First-principles data

With r2SCAN, we obtain for Zr2SiAs3 (P-4m2) a formation energy of -0.9 eV atom⁻¹. With r2SCAN, we obtain for Nb2VCo3 (P6_3/mmc) a formation energy of -0.1 eV atom⁻¹. With r2SCAN, we obtain for skutterudite Sn3Ir2Se3 a formation energy of -0.5 eV atom⁻¹. With r2SCAN+rVV10, we obtain for NdNiGa2 (Cmmm) a formation energy of -0.7 eV atom⁻¹. Calculations on Ag3Te2 (P-42_1m) with r2SCAN yield a formation energy of -0.1 eV atom⁻¹. Calculations on Cu2GaBS4 (I-4) with r2SCAN yield a formation energy of -0.6 eV atom⁻¹. With r2SCAN+U, we obtain for Lu2NiMnO6 (P2_1/c) a formation energy of -2.8 eV atom⁻¹. Calculations on Ti4NbC4 (C2/m) with r2SCAN yield a formation energy of -0.9 eV atom⁻¹. Calculations on scandium carbodiimide (R-3c) with r2SCAN+rVV10 yield a formation energy of -0.9 eV atom⁻¹. Calculations on ordered GaSe0.75S0.25 (P6_3mc) with r2SCAN+D4 yield a formation energy of -0.7 eV atom⁻¹. Calculations on BaMg2S3 (C2/m) with HSE06 yield a formation energy of -1.8 eV atom⁻¹. With r2SCAN, we obtain for CaLaAlO4 (I4mm) a formation energy of -3.5 eV atom⁻¹. With r2SCAN, we obtain for HoCuGe (P6_3mc) a formation energy of -0.8 eV atom⁻¹. With r2SCAN, we obtain for Ni3Sn-type MoRh3 a formation energy of -0.3 eV atom⁻¹. With r2SCAN, we obtain for Zr4Ga2S (C2/m) a formation energy of -1.0 eV atom⁻¹. With r2SCAN, we obtain for NbPdSi (Pnma) a formation energy of -0.7 eV atom⁻¹.